Relaxed structures from a DFT study of a free-standing 1.76 nm thick (100) film of TaN (Fm-3m); 8 atomic layers

They can include metastable forms, forms that only their symmetry keeps from distorting, and reference structures, such as a clean host or a free molecule. Many lattices were held, and may come from another functional.

A film (8 N and 8 Ta atoms), relaxed in PBEsol:
16
Lattice="3.111 0 0 0 3.111 0 0 0 30.4" pbc="T T F"
N 3.05 3.039 7.258
Ta 1.49 1.48 7.635
Ta 3.092 3.088 9.565
N 1.541 1.536 9.757
N 3.018 3.01 11.755
Ta 1.459 1.452 12.016
Ta 0.058 0.071 13.987
N 1.609 1.623 14.218
N 3.047 3.057 16.169
Ta 1.487 1.497 16.4
Ta 0.089 0.115 18.371
N 1.641 1.668 18.631
N 0.004 0.029 20.629
Ta 1.563 1.589 20.819
Ta 0.056 0.086 22.75
N 1.607 1.638 23.127

A film (8 N and 8 Ta atoms), relaxed in PBEsol:
16
Lattice="3.111 0 0 0 3.111 0 0 0 30.4" pbc="T T F"
N 0 0 7.235
Ta 1.556 1.556 7.615
Ta 0 0 9.542
N 1.556 1.556 9.741
N 0 0 11.736
Ta 1.556 1.556 12.006
Ta 0 0 13.973
N 1.556 1.556 14.226
N 0 0 16.174
Ta 1.556 1.556 16.427
Ta 0 0 18.394
N 1.556 1.556 18.664
N 0 0 20.659
Ta 1.556 1.556 20.858
Ta 0 0 22.785
N 1.556 1.556 23.165

A film (8 N and 8 Ta atoms), relaxed in r2SCAN:
16
Lattice="3.111 0 0 0 3.111 0 0 0 30.4" pbc="T T F"
N 2.966 2.916 7.111
Ta 1.407 1.354 7.511
Ta 3.001 2.971 9.438
N 1.448 1.417 9.676
N 2.964 2.9 11.648
Ta 1.405 1.334 11.98
Ta 0.02 0.062 13.925
N 1.57 1.602 14.237
N 3.085 3.078 16.148
Ta 1.524 1.507 16.46
Ta 0.141 0.231 18.405
N 1.694 1.777 18.738
N 0.098 0.15 20.709
Ta 1.656 1.706 20.949
Ta 0.14 0.211 22.876
N 1.692 1.761 23.277
